DFT results

3C-SiC, Ru<sub>Si</sub>, 3C polytype, charge +1, spin 1/2, about D2d symmetry, nucleus: Si with 4 C at 1.88 to 1.89 Å, 5.35 Å from the atom with the most spin, mean of 4 alike / r²SCAN on HSE06 geometries (remark: the isotropic part lacks core polarization) / isotropic hyperfine constant a(²⁹Si): -1.08 MHz / ²⁹Si anisotropic hyperfine parameter b (with A∥ = a + 2b): -0.33 MHz